When hexagonal ZrMn₂Ba₃O₉ (P6₃/mmc) is calculated with r2SCAN+U, the Vzz at the Mn nucleus is -0.69 ×10²¹ V/m², the electric field gradient asymmetry η at the manganese nucleus is 0.00, the magnitude of the Mn quadrupole coupling constant is 5.53 MHz, the highest-frequency Mn NQR line is 1.66 MHz, the Vzz at the Zr nucleus is 1.74 ×10²¹ V/m² and the electric field gradient asymmetry η at the zirconium nucleus is 0.00.

When triclinic C₁₆H₁₆N₂O₂S (P1̄) is calculated with r2SCAN+rVV10, the Vzz at the S nucleus is 20.1 ×10²¹ V/m², the electric field gradient asymmetry η at the sulfur nucleus is 0.88, the magnitude of the S quadrupole coupling constant is 33.8 MHz and the highest-frequency S NQR line is 19.0 MHz.